{"compound": "SiC", "space_group": "No. 5", "system": "neutral V_Si center (site 2 of 3), 30-atom supercell, C-rich conditions", "method": "DFT (LDA)", "remark": "doubtful: it includes the strain energy of another functional's geometry", "defect formation energy [eV]": 0.43}
{"compound": "WSSe", "space_group": "No. 156", "system": "neutral W_Se center (site 2 of 4), 36-atom supercell, referenced to the pure elements", "method": "rev-vdW-DF2", "defect formation energy [eV]": 5.50}
{"compound": "ZnIn₂S₄", "space_group": "No. 141", "system": "neutral V_S center, 28-atom supercell, referenced to the pure elements", "method": "LAK", "remark": "doubtful: it includes the strain energy of another functional's geometry", "defect formation energy [eV]": 2.91}
{"compound": "Ta₅NbC₃N₃", "space_group": "No. 44", "system": "neutral V_N center (next to 5 Ta), 36-atom supercell, referenced to the pure elements", "method": "PET-MAD-S 1.6 (machine-learned potential)", "defect formation energy [eV]": 2.86}
{"compound": "In₃AlP₃As", "space_group": "No. 6", "system": "neutral V_In center (site 1 of 3), 32-atom supercell, referenced to the pure elements", "method": "PET-OMat-S (machine-learned potential)", "defect formation energy [eV]": 4.02}
{"compound": "ZrNI", "space_group": "R-3m", "system": "neutral N vacancy, 24-atom cell, from the pure elements", "method": "PET-OMat-S+D3(BJ) (machine-learned potential)", "defect formation energy [eV]": 3.23}
{"compound": "Al₂SiO₅", "space_group": "No. 58", "system": "neutral V_O center (site 1 of 4), 32-atom supercell, referenced to the pure elements", "method": "DFT-PBE", "defect formation energy [eV]": 5.81}
{"compound": "Hg₄Te₃Se", "space_group": "No. 215", "system": "neutral Se_Te center, 32-atom supercell, referenced to the pure elements", "method": "DFT-PBEsol", "defect formation energy [eV]": -0.08}
{"compound": "rocksalt ZnO", "system": "neutral V_O center, 32-atom supercell, Zn-rich conditions", "method": "WC", "remark": "doubtful: it includes the strain energy of another functional's geometry", "defect formation energy [eV]": 1.59}
{"compound": "ZrWN₂", "space_group": "No. 187", "system": "neutral V_W center, 32-atom supercell, referenced to the pure elements", "method": "DFT-r2SCAN", "remark": "doubtful: it includes the strain energy of another functional's geometry", "defect formation energy [eV]": -1.87}
{"compound": "TaMo2CrN4", "space_group": "P-6m2", "system": "neutral Ta vacancy, 32-atom cell, from the pure elements", "method": "PET-OMat-S (machine-learned potential)", "defect formation energy [eV]": 2.71}
{"compound": "ScGa₃Al₂N₆", "space_group": "No. 8", "system": "neutral V_Ga center (site 3 of 3), 36-atom supercell, referenced to the pure elements", "method": "SevenNet-0 (machine-learned potential)", "defect formation energy [eV]": 7.17}